DFT results

When gaseous In(O2CH) (name: (formato)indium) is calculated with ωB97M-V//ωB97X-D3(BJ), the proportion of In 5s character in the vertically ionised molecular orbital is 46 %, the proportion of O 2p character in the vertically ionised molecular orbital is 33 %, the proportion of In 5p character in the vertically ionised molecular orbital is 13 %, the proportion of H 1s character in the vertically ionised molecular orbital is 5 % and the RMS radius of the orbital vacated by vertical ionization is 2.0 angstrom.